MgCp2 adsorbed on hydroxylated hexagonal La2O3(0001), with 10.0 OH per nm², coverage 0.83 per nm², intact
functional: r²SCAN+rVV10
remark: partly dissociated, with a bond stretched by over 18%; one of several forms of this termination; the surface is metastable, as it has a lower form; a bond of the surface opens
shortest adsorbate–surface Mg–O distance: 2.00 angstrom
largest Δr(Mg–C) upon adsorption: 1.121 angstrom
largest C-C bond length change, adsorbed minus free molecule: -0.017 angstrom